Q: What does HSE06-D3(BJ)//r²SCAN+rVV10 with a ωB97M-V cluster correction give for the etch step (*Si)3Si(CH3) + H2O(g) + H2O(g) → (*Si)2Si(CH3)(OH) + *SiH + H2O(g) (H2O breaking the Si-Si back bond, with a second H2O as the proton's relay) on Si(111), with one CH3 on each top Si atom (1.15 nm² cell) (remark: not checked against measurements)?
A: The coadsorption energy E_coads of both reactant molecules (negative = bound) is -0.44 eV, the ΔE_rxn with reactants and products at infinite separation is 0.78 eV, the reaction energy before product desorption (relative to isolated reactants) is 0.49 eV and the E_des of the gaseous product is 0.29 eV.

Task: estimate the rev-vdW-DF2//r²SCAN+rVV10 result for the reaction O-MoOCl3* + H2O + H2O → O-MoOCl2(OH)* + HCl + H2O (co-reactant's ligand exchange; following O-H* + MoOCl4 → O-MoOCl3* + HCl; the grafted Mo is bonded to one O of the surface) on hydroxylated (101) surface of α-cristobalite SiO2, 4.9 OH nm⁻², all single silanols (1.63 nm² supercell) (remark: not checked against measurements).
Answer: coadsorption energy of the two molecules prior to reaction (negative when bound) -1.42 eV, energy of the separated products relative to the separated reactants 0.22 eV and reaction energy at the most stable site found, from separated reactants to separated products -0.11 eV